First-principles data

Q: What does Boltzmann transport at a constant relaxation time (r2SCAN's bands fitted to HSE06's, with spin-orbit coupling) give for NaMgSb (P4/nmm) (temperature: 900, bands: hse06, doping: 19)?
A: The S (p = 10¹⁹ cm⁻³, T = 900 K, constant τ) is 489 uV/K, the hole inertial (conductivity) effective mass at 900 K for p = 10¹⁹ cm⁻³ is 0.71 m_0, the complexity factor at 900 K under 10¹⁹ cm⁻³ hole doping is 3.0, the p-type PF_max (900 K, τ = 10 fs) is 60.7 μW/(cm K²), the peak thermoelectric power factor (PF) for holes along the most favourable axis at 900 K with a constant relaxation time of 10 fs is 88.6 μW/(cm K²) and the best-to-worst-axis S²σ ratio at 900 K, at the hole concentration that maximizes the best-axis S²σ is 13.6.